DFT-r2SCAN gives cubic CdIn2Se2S2(100) surface [F-43m, #216] (remark: may be polar) a surface energy per unit area of 0.50 J m⁻².
r2SCAN+D4 predicts that trigonal Ge2Sb2S5 [P-3m1, #164] has a G of 17 GPa and an elastic modulus of 41 GPa.